compound; space group; case; theory; surface energy [J/m2]
ordered MgTe0.75Se0.25; I-42m; (102)-oriented surface; r²SCAN+rVV10; 0.50